DFT results

## 7-cation-layer α-Al2O3(0001) slab (corundum, R-3c) in vacuum, indexed on a 4.8 × 4.8 × 13.0 Å cell, 2×2 cell, bare, doped with 1 Y for Al per 78 Å² cell, dopants in the outermost cation layer
LDA on r2SCAN+rVV10 geometries results
remark: not checked against measurements
solution energy (taking up bixbyite Y2O3 and giving off corundum): 0.400 eV per Y
change on doping in the vacuum-level step (face near the dopants minus far face): -1.28 eV

## free-standing (001) slab of polar orthorhombic (Pca21) Hf0.5Zr0.5O2 with 6 cation layers, polar axis c, Hf and Zr in alternate planes, 1×2 cell, with 2 × (OH⁻ added on the positive face and H⁺ added on the negative face), doped with 2 Y for Hf and 1 O vacancy per 53 Å² cell, dopants in the middle layers
r2SCAN on r2SCAN+rVV10 geometries results
remark: not checked against measurements; the doped film is only metastable; includes a lasting rearrangement of the host
solution energy (taking up bixbyite Y2O3 and giving off monoclinic HfO2): 0.013 eV per Y

## a free-standing (101) film of 6 cation layers cut from tetragonal (P42/nmc) ZrO2, indexed on a 3.6 × 3.6 × 5.2 Å cell, bare, doped with 2 Y for Zr and 1 O vacancy per 45 Å² cell, dopants in the second cation layer
LDA on r2SCAN+rVV10 geometries results
remark: not checked against measurements
solution energy (taking up bixbyite Y2O3 and giving off monoclinic ZrO2): -0.583 eV per Y
change on doping in the vacuum-level step (face near the dopants minus far face): -0.95 eV

## free-standing (-111) slab of monoclinic (P21/c) HfO2 with 6 cation layers, bare, doped with 1 Y for Hf and 1 interstitial H per 44 Å² cell, dopants in the second cation layer
PBEsol on r2SCAN+rVV10 geometries results
remark: not checked against measurements
solution energy (taking up bixbyite Y2O3 and H2O and giving off monoclinic HfO2): 0.145 eV per Y
change on doping in the vacuum-level step (face near the dopants minus far face): 0.06 eV